formula; symmetry; theory; remark; formation energy [eV/atom]
Bi2Sb4Se4Te5; Cm; rVV10; -; -0.21
GeHgSe; P3m1; r2SCAN meta-GGA; doubtful: it includes the strain energy of another functional's geometry; -0.05
TaGeSb; P4/nmm; PET-OMAD-S (machine-learned potential); -; -0.27
P2Ru3Ti; Pmc21; vdW-DF3-opt2; doubtful: it includes the strain energy of another functional's geometry; -0.76
Rh2CoNi5Ag4; P1; PET-OMat-S (machine-learned potential); -; 0.20
Pd8Te; I4/mmm; r2SCAN+SOC; doubtful: it includes the strain energy of another functional's geometry; -0.13
Ag3CdCu2Mg2; C222; HSE06 hybrid DFT; -; -0.09
Ca4GeSeTe4; I4; vdW-DF3-opt2; doubtful: it includes the strain energy of another functional's geometry; -1.42
PdTi5; P4/mmm; PET-OMat-S (machine-learned potential); -; -0.19
Br5Cs2HfI; I4mm; GGA-PBEsol; -; -1.77
AuCa2Pd; Fm-3m; DFT-LDA; doubtful: it includes the strain energy of another functional's geometry; -0.72
TaNi3Pd3Al; Fmm2; r2SCAN meta-GGA; -; -0.45
Fe2Pd4S3Se; Cm; HSE06 hybrid DFT; doubtful: it includes the strain energy of another functional's geometry; -0.10
GaRh5Y6; Immm; HSE06 hybrid DFT; doubtful: it includes the strain energy of another functional's geometry; -0.94
Zr2TaS6; C2/m; HSE06+D3(BJ); doubtful: it includes the strain energy of another functional's geometry; -1.61
MoNbW; C2/m; PET-MAD-S 1.6 (machine-learned potential); -; -0.03